Calculated properties

## RbAgMnSe2 in Cmme, orthorhombic
r2SCAN+rVV10 results
average Bader volume of Rb: 28.3 Å3
average Bader volume of Ag: 23.3 Å3
average Bader volume of Mn: 13.9 Å3
average Bader volume of Se: 33.8 Å3

## Zr4Ni7Ge6 in Im-3m, cubic
DFT (r2SCAN) results
average Bader volume of Zr: 13.4 Å3
average Bader volume of Ni: 13.1 Å3
average Bader volume of Ge: 16.9 Å3

## Yb3Rh3Ga8 in Immm
DFT (r2SCAN) results
average Bader volume of Yb: 15.9 Å3
average Bader volume of Rh: 19.6 Å3
average Bader volume of Ga: 17.8 Å3

## RhIr2Zn in C2/m
DFT (r2SCAN) results
average Bader volume of Rh: 14.1 Å3
average Bader volume of Ir: 15.7 Å3
average Bader volume of Zn: 10.1 Å3

## Sc2MgAu in P4/mmm
DFT (r2SCAN) results
average Bader volume of Sc: 13.9 Å3
average Bader volume of Mg: 22.0 Å3
average Bader volume of Au: 33.9 Å3

## Li4AlSbO6 in C2
DFT (r2SCAN) results
average Bader volume of Li: 2.9 Å3
average Bader volume of Al: 3.2 Å3
average Bader volume of Sb: 8.6 Å3
average Bader volume of O: 13.8 Å3

## La2Co2Sn in C2/c, monoclinic
DFT (r2SCAN) results
average Bader volume of La: 23.4 Å3
average Bader volume of Co: 19.3 Å3
average Bader volume of Sn: 29.7 Å3

## MnNi2Cu in I-4m2, tetragonal
DFT (r2SCAN) results
average Bader volume of Mn: 10.4 Å3
average Bader volume of Ni: 11.9 Å3
average Bader volume of Cu: 11.6 Å3

## Y3Mg3Rh2Pt in P-62m, hexagonal
DFT (r2SCAN) results
average Bader volume of Y: 16.6 Å3
average Bader volume of Mg: 7.1 Å3
average Bader volume of Rh: 36.8 Å3
average Bader volume of Pt: 42.2 Å3

## CaAu2Zn6 in P4/mmm, tetragonal
DFT (r2SCAN) results
average Bader volume of Ca: 13.8 Å3
average Bader volume of Au: 26.7 Å3
average Bader volume of Zn: 14.7 Å3

## Sr2Nb5O9 in P4/mmm, tetragonal
DFT (r2SCAN) results
average Bader volume of Sr: 16.9 Å3
average Bader volume of Nb: 11.8 Å3
average Bader volume of O: 12.7 Å3

## Cd2MnS3 in Cm, monoclinic
DFT (r2SCAN) results
average Bader volume of Cd: 20.3 Å3
average Bader volume of Mn: 14.5 Å3
average Bader volume of S: 29.8 Å3